Computed values

At the DFT (LDA) level, CuCd2As2O8 (P-1, #2) shows a largest spin moment on one atom of 0.000 μB.